Simulation summary

V_O + H near the interface of a-HfO$_{2}$ on a-SiO$_{2}$, at a depth of 1.5 Å in amorphous SiO$_{2}$ from interface 1 by HSE06 (remark: one site in one model; not checked against measurements) => hydrogen binding energy (positive when bound, relative to the free atom) for a charge-conserving reaction at q = +1 4.02 eV, hydrogen binding energy (positive when bound, relative to the free atom) for a charge-conserving reaction at q = 0 2.17 eV, energy released on binding a free H atom, with the Fermi level at mid-gap of amorphous HfO$_{2}$ 2.90 eV
an O vacancy with added H near the interface of Al2O3 on GaN(0001), 2.7 Å into the amorphous Al2O3 from interface 1, the Ga face, (0001), of GaN against Al2O3 by r2SCAN (remark: one site in one model; a nearby site is lower; a lower state of another sort isn't counted; not checked against measurements) => hydrogen binding energy (positive when bound, relative to the free atom) for a charge-conserving reaction at q = 0 1.92 eV
oxygen-vacancy–hydrogen complex near the interface of SiO$_{2}$-capped polar GaN, amorphous SiO$_{2}$ on GaN(0001) (Ga face), interface no. 1, 2.5 Å from the interface into the SiO$_{2}$ by HSE06 (remark: one site in one model; not checked against measurements) => hydrogen binding energy (positive when bound, relative to the free atom) for a charge-conserving reaction at q = 0 1.66 eV
O on N's site with added H near the interface of Si3N4 on the polar faces of Al0.25Ga0.75N, 4.1 Å into the Al0.25Ga0.75N from interface 1, the metal face, (0001), of Al0.25Ga0.75N against Si3N4 by r2SCAN (remark: one site in one model; the passivant doesn't stay bonded at the defect; its depth differs with its charge; not checked against measurements) => H binding energy E$_{b}$ (free-atom reference, E$_{F}$ at the Al$_{0.25}$Ga$_{0.75}$N VBM, positive = bound) 2.27 eV, H binding energy relative to the gas-phase atom (positive when bound, E$_{F}$ midway between the VBM and CBM of Al$_{0.25}$Ga$_{0.75}$N) 0.82 eV
O on N's site with added H near the interface of Si3N4 on the polar faces of GaN, distance from interface 1 1.4 Å, within GaN, (0001) Ga-face in contact with Si$_{3}$N$_{4}$ by HISS (remark: one site in one model; includes a wider rearrangement of the stack; not checked against measurements) => hydrogen binding energy (positive when bound, relative to the free atom) for a charge-conserving reaction at q = +1 -0.12 eV
N on Si's site with added H near the interface of Si2N2O on Si(001), 3.9 Å into the Si from interface 1 by HSE06 (remark: one site in one model; includes a wider rearrangement of the stack; not checked against measurements) => hydrogen binding energy (positive when bound, relative to the free atom) for a charge-conserving reaction at q = 0 3.88 eV, energy required to remove H as a free atom with E$_{F}$ at the bottom of the Si conduction band 3.54 eV
near-interface N_O plus H in an a-Al$_{2}$O$_{3}$/a-InGaZnO$_{4}$ stack, at a depth of 6.6 Å in amorphous InGaZnO$_{4}$ from interface 2 by HSE06 (remark: one site in one model; the passivant doesn't stay bonded at the defect; includes a wider rearrangement of the stack; not checked against measurements) => hydrogen binding energy (positive when bound, relative to the free atom) for a charge-conserving reaction at q = 0 4.91 eV
Al on Si's site with added H near the interface of nitrided SiO2 on 4H-SiC(11-20), 2.1 Å into the 4H-SiC from interface 1 by r2SCAN (remark: one site in one model; the passivant doesn't stay bonded at the defect; its depth differs with its charge; not checked against measurements) => hydrogen binding energy (positive when bound, relative to the free atom) for a charge-conserving reaction at q = -1 -0.14 eV
C dangling bond with three Si neighbors and an added H atom near the 4H-SiC(0001)/Al$_{2}$O$_{3}$ interface, d = 1.0 Å into 4H-SiC, interface 2: Al$_{2}$O$_{3}$/C-face 4H-SiC(000-1) by r2SCAN (remark: one site in one model; a lower structure may be missing; a lower state of another sort isn't counted; the same calculation in HSE06 missed its lab check) => hydrogen binding energy (positive when bound, relative to the free atom) for a charge-conserving reaction at q = 0 4.22 eV, E$_{bind}$ relative to an isolated H atom (Fermi energy at the 4H-SiC VBM, positive for exothermic binding) 4.22 eV, H binding energy E$_{b}$ (free-atom reference, positive if bound, E$_{F}$ at 4H-SiC midgap) 3.94 eV, energy gain on capture of a neutral H atom from vacuum (Fermi level at the 4H-SiC conduction-band minimum, positive if exothermic) 2.64 eV
C on O's site with added H near the interface of amorphous SiO2 on amorphous InGaZnO4, 1.7 Å into the amorphous InGaZnO4 from interface 1 by r2SCAN (remark: one site in one model; includes a wider rearrangement of the stack; not checked against measurements) => hydrogen binding energy (positive when bound, relative to the free atom) for a charge-conserving reaction at q = +2 2.11 eV, hydrogen binding energy (positive when bound, relative to the free atom) for a charge-conserving reaction at q = +1 2.79 eV
near-interface C_O plus H in an a-Al$_{2}$O$_{3}$/a-InGa$_{3}$Zn$_{2}$O$_{8}$ stack, at a depth of 5.9 Å in amorphous InGa$_{3}$Zn$_{2}$O$_{8}$ from interface 1 by HISS (remark: one site in one model; includes a wider rearrangement of the stack; an unsure charge correction; the passivant doesn't stay bonded at the defect; its depth differs with its charge; not checked against measurements) => energy required to remove the H atom to a free atom, with the Fermi level at the VBM of amorphous InGa$_{3}$Zn$_{2}$O$_{8}$ 5.79 eV, energy released on binding a free H atom, with the Fermi level at mid-gap of amorphous InGa$_{3}$Zn$_{2}$O$_{8}$ 3.88 eV